Computed values

spinel magnesium cobaltite
functional: r2SCAN+U
ρ_calc: 5.18 g/cc
E_compound − E_competing phases: -17 meV atom⁻¹